Simulation summary

Compound	Symmetry	System	Theory	Remark	Result
rutile TiO$_2$	P4$_2$/mnm	F at the O position next to F at the O position, charge 0, spin 1, about C2 symmetry, nucleus: Ti with 6 O at 2.00 to 2.03 Å, with the most spin, mean of 2 alike	PBEsol on HSE06 geometries	hardly checked against measurements for such a metal; much of the isotropic part may be the PAW potential's error; the orbital term is left out, and may be large	isotropic hyperfine parameter a for ⁴⁷Ti 5.93 MHz
a free-standing (100) film of 6 cation layers cut from polar orthorhombic (Pca21) ZrO2	-	polar axis c, 1×2 cell, bare, doped with 1 N for O and 1 F for O per 51 Å² cell, dopants in the outermost cation layer	r2SCAN+rVV10	not checked against measurements	E$_{sol}$, N from HF and NH$_3$, H$_2$O given off 1.099 eV per N; change in vacuum-level discontinuity on dopant incorporation (surface near the dopants minus remote surface) -0.41 eV
a-GaZnO (Ga:Zn = 1:1)	-	Ga atom (bonded to 4 O; 3.85 Å from the defect) at interstitial H (charge -1; as a hydroxyl; nearest metals Zn at 2.5 Å, Zn at 2.6 Å, Zn at 3.0 Å, Ga at 3.0 Å and Zn at 3.2 Å)	r²SCAN	not checked against measurements; a learned potential made the glass; metals trap two of the electrons; without the cell's charged background, about 0.2 eV higher per unit of positive charge; with the core hole its sign may differ	initial-state Ga 1s core-level shift (CLS) from the mean Ga binding energy in the defect-free film 0.19 eV; ΔE$_B$(Ga 1s, initial state) with respect to the same site in the defect-free cell -0.02 eV
amorphous In-Ga-Zn oxide (In:Ga:Zn = 1:3:6)	-	Zn atom (bonded to 4 O; 2.33 Å from the defect) at interstitial H (charge +1; as a hydroxyl; nearest metals Zn at 2.3 Å, Zn at 2.4 Å, Ga at 2.5 Å, Zn at 2.6 Å and Ga at 2.7 Å)	r²SCAN	such values missed their lab check; a learned potential made the glass	⁶⁷Zn quadrupole coupling constant (C_Q) 16.6 MHz; asymmetry parameter of the nuclear quadrupole interaction 0.77
gas-phase dissociative ionization e⁻ + S(OH)(OtBu) → S(OtBu) + OH⁺ + 2 e⁻	-	-	B2GP-PLYP-D3(BJ)//ωB97X-D3(BJ)	not checked against measurements	thermodynamic energy threshold E$_{thr}$ at 0 K 15.91 eV
wurtzite ZnO	P63mc	Ag on Zn's site next to N on O's site, charge 0, spin 1, about C1 symmetry, nucleus: O with 3 Zn at 1.93 to 1.94 Å and 1 Ag at 2.25 Å, 3.44 Å from the atom with the most spin	r2SCAN on HSE06 geometries	the ground state is unsure	¹⁷O quadrupole coupling constant 1.08 MHz; spin density integrated over the atom's Voronoi cell 0.063 electrons
HfZrO4	Pc	La on Zr's site, net spin 1 μB at charge 0 and 0 μB at charge -1	HISS	the same atoms are lower as another defect; such values missed their lab check	ΔE$_{rel}$ at q = 0, initial geometry q = -1 1.31 eV; dimensionless Huang–Rhys coupling constant S for the defect relaxing in charge state 0 from its charge -1 geometry 33; ħΩ (charge 0, 0/-1 configuration coordinate) 35 meV; ΔE$_{rel}$ at q = -1, initial geometry q = 0 1.73 eV; dimensionless Huang–Rhys coupling constant S for the defect relaxing in charge state -1 from its charge 0 geometry 43; ħΩ (charge -1, 0/-1 configuration coordinate) 36 meV
reaction NH* → H* + N* on Al/Ni-terminated NiAl(110) precovered with 7.5 Al(CH3) per nm²	-	cell cross-section 0.94 nm^2	RPBE//rev-vdW-DF2	an adsorbed state may be short-lived; the barrier may be too high, as the path starts above the reactants' lowest state; the surface itself rearranges; the layer rearranges into a higher form than its reference, and a lower one may exist	E$_a$ from the adsorbed reactant 2.75 eV
ferroelectric orthorhombic HfO$_2$	-	Sc at the Hf position, charge 0, spin 1/2, about C1 symmetry, nucleus: Sc with 7 O at 2.11 to 2.31 Å, part of the defect, 2.16 Å from the atom with the most spin	r2SCAN on HSE06 geometries	transition-metal guests' couplings missed their lab check; a lower, rearranged state exists; the electron may be partly the host's own	isotropic component of the ⁴⁵Sc hyperfine interaction -16.3 MHz; axial ⁴⁵Sc HFC parameter b (A$_∥$ = A$_{iso}$ + 2b) -0.27 MHz
solid Yb(hmds)2(tmeda)	-	crystalline molecular solid, C2/c symmetry, primitive-cell Z = 2	r2SCAN-D4//rev-vdW-DF2	the same calculation in rev-vdW-DF2 missed its lab check on differences between like compounds	static sublimation energy without vibrational contributions 143.1 kJ/mol; estimated sublimation enthalpy ΔH$_{sub}$ at 298 K (static ΔE$_{sub}$ − 2RT) 138.1 kJ/mol; static sublimation energy (D4 dispersion term only) 94.7 kJ/mol
a-In–Ga–Zn–O with cation ratio In:Ga:Zn = 2:3:1	-	O atom (bonded to 1 In, 1 Ga and 1 Zn; 3.14 Å from the defect) at interstitial H (charge -1; as H on metal; nearest metals Ga at 1.5 Å, Ga at 2.4 Å, Ga at 2.8 Å, Ga at 3.1 Å and Ga at 3.3 Å)	r²SCAN	such values missed their lab check; a learned potential made the glass; usually not the lowest form at this charge; includes a lasting rearrangement of the glass; the sign means little, as η is near 1	oxygen-17 quadrupolar coupling C_Q 3.34 MHz; asymmetry parameter of the nuclear quadrupole interaction 0.97
amorphous InGaZnO4 of low density (4.75 g/cm³)	-	O atom (neighbours Ga at 1.85 Å (which has 3 O), Ga at 1.90 Å (4 O), Zn at 2.07 Å (4 O); 3.34 Å from the defect) at an O vacancy holding one H (charge 0; as H on metal; the missing O was bonded to 2 In, 1 Ga and 1 Zn; nearest metals In at 1.9 Å, In at 2.5 Å, Zn at 2.6 Å, Ga at 2.9 Å and Zn at 3.4 Å)	LAK on r2SCAN geometries	not checked against measurements; a learned potential made the glass; it may ionize in a larger cell; this form is never the stable one in HSE06	contact hyperfine parameter for O-17 -90.0 MHz; smallest-magnitude principal value of the ¹⁷O hyperfine tensor -81.0 MHz; intermediate-magnitude principal value of the ¹⁷O hyperfine tensor -81.0 MHz; largest-magnitude principal value of the ¹⁷O hyperfine tensor -108 MHz
NaCl-type Al$_{0.75}$Sc$_{0.25}$N with 8.33% Mg and 8.33% Si substitution on the cation sublattice	-	cell and ions relaxed to zero stress, single Al$_{28}$Sc$_{12}$Si$_4$Mg$_4$N$_{48}$ SQS cell	r2SCAN+rVV10	-	volume/cation 18.23 Å³
TaAl$_3$	I4/mmm	D0₂₂, isotropic in-plane tension of (001), free to relax along the normal	r²SCAN	-	mean in-plane true stress σ$_∥$ (biaxial ε = 12%) 22.5 GPa; mean in-plane true stress σ$_∥$ (biaxial ε = 14%) 23.3 GPa; mean in-plane true stress σ$_∥$ (biaxial ε = 15%) 22.8 GPa; mean in-plane true stress σ$_∥$ (biaxial ε = 16%) 22.1 GPa
clean Pt(111)	-	ordered monolayer of the carboxylic acid C7H6O2 (R-COOH → RCOO* + ½ H2, R = phenyl), packing density 5 molecules/nm², 2 per supercell	r2SCAN+rVV10 on rev-vdW-DF2 geometries	this kind of calculation missed its lab check; such changes were mostly too negative	ΔWF upon coating -2.35 eV
C	Fd$\bar{3}$m	substitutional Ga dopant, charge state +1, S = 1, approximately C_3v symmetry	HSE06	probably depends on the cell's size	total spin population on the C atoms 1.86 electrons; total spin population on the Ga atoms 0.14 electrons
Mn substituting for Ti at the (113) twin boundary in C54 TiSi2	-	substituting for Ti 2.0 Å from the boundary plane, one solute atom per 0.72 nm², with a the shortest axis and c the longest	r²SCAN	not checked against measurements	ΔE$_{seg}$ from a substitutional site in bulk TiSi$_2$ (negative = attractive) -0.16 eV
the aqueous cleavage of the W-O bond of WO2(OH)-OWO2OH (a cluster model of WO3) by HF2⁻ with NH4⁺	-	3 further explicit waters, etchant at 1 mol/L, its parts already together, an alternative to the lowest path found, a path on which the metal first binds the new group	ωB97M-V/SMD//B3LYP-D4	this method missed its lab check; the metal has fewer neighbors than in many solids, so may react far more easily than its film; the metal may hold too few waters; ωB97M-V's barriers on metals are below measured ones; forms with a further bridge, which can be much lower, were left out	effective activation Gibbs energy at 25 °C (maximum rise above the lowest preceding minimum, reactants included) 56.5 kJ/mol
wurtzite GaN	P6$_3$mc	Sn at the Ga position next to a vacant Ga site, charge 0, spin 1, about Cs symmetry, nucleus: N with 3 Ga at 1.92 to 1.93 Å, with the most spin, mean of 2 alike	r2SCAN on HSE06 geometries	in a test radical the isotropic part was over 25% off the all-electron value	¹⁴N Fermi contact hyperfine constant 30.5 MHz; ¹⁴N anisotropic hyperfine constant b (A∥ = a + 2b) 18.7 MHz
adsorbed HF on Rh(111) with preadsorbed F at 9.9 atoms/nm²	-	cell cross-section 1.01 nm^2	rev-vdW-DF2	this method missed its lab check on clean surfaces; an adsorbed state may be short-lived; it binds differently on the clean surface	change in E$_{ads}$ with respect to the pristine surface (positive = less strongly bound) -0.55 eV
second intermediate in the aqueous cleavage of the Hf-N bond of HfF3-NH2 (a cluster model of the oxidised surface of a nitride of Hf) by HF2⁻	-	3 further explicit waters, etchant at 1 mol/L, a path on which the metal first binds the new group; at this point: with the bond whole and a new group other than water on the metal	ωB97M-V/SMD//B3LYP-D4	-	Hf(central)–N(leaving) Wiberg index 0.36; IAO-derived charge of the hafnium center 1.88 e; charge of the departing N atom in the intrinsic atomic orbital basis -0.81 e
Si(111):Br (1 Br per top Si)	-	etch step (*Si)3SiBr + HF(g) → (*Si)2SiBrF + *SiH (HF breaking the Si-Si back bond), supercell cross-section 1.15 nm²	RPBE//r2SCAN+rVV10	not checked against measurements	E$_{ads}$ of the reactant (negative if bound) -0.01 eV; E(product) − E(separated reactants) at the best site found 1.19 eV
InAl$_7$N$_8$	Cm	interstitial Pd atom, ordered phase of the alloy	r2SCAN with HSE06 band edges	a lower state may be missing	ZPL of the conduction-band-to-defect transition (initial charge state +1) 2.86 eV; Franck–Condon shift for electron capture at charge +1 0.84 eV; mean phonon energy ħω for electron capture at q = +1 60 meV; classical ΔE$_b$ for nonradiative electron capture at charge +1 1.22 eV; photoluminescence linewidth at 300 K for recombination of a conduction-band electron with the defect in charge state +1 0.58 eV
monoclinic (P21/c) Hf0.75Zr0.25O2 with Al on 6.25% of the cation sites and compensating vacancies on 1.56% of the O sites	-	stress-free, one quasi-random Hf23Zr7Al2O63 cell	r2SCAN+rVV10	-	mean Bader net atomic charge on aluminum 2.59 e; mean Bader net atomic charge on hafnium 2.72 e; mean Bader net atomic charge on zirconium 2.68 e; mean Bader net atomic charge on oxygen -1.37 e